1. C segregated at the Σ7 (21-30)[0001] symmetric tilt grain boundary in hcp Ru, substituting for Ru 0.2 Å from the boundary plane, one solute atom per 0.61 nm²: r2SCAN (remark: this method missed its lab check; the solute relaxes over 1 Å off that site) energy change on moving the solute from an interstitial site in bulk Ru to the segregation site -0.04 eV